First-principles data

Q: What does HSEsol+SOC give for YAg2Al (P63/mmc)?
A: The calculated band gap Eg is 0.00 eV.

Q: What does PET-OMat-S (machine-learned potential) give for Li2AgAsS4 (I-42m)?
A: The arithmetic mean of the Voigt and Reuss shear moduli is 14.71 GPa, the aggregate Young's modulus Y (VRH) is 38.87 GPa, the C11 is 54.25 GPa, the C12 is 35.13 GPa, the C13 is 27.56 GPa and the C33 is 42.53 GPa.

Q: What does HSE06 hybrid DFT give for TiMoRu2 (Cmcm)?
A: The average DOS within approximately ±0.2 eV of the Fermi level is 0.573 states/eV per atom.

Task: estimate the WC result for Zr2InAl (P4/mmm).
Answer: average DOS within approximately ±0.4 eV of the Fermi level 0.677 states/eV per atom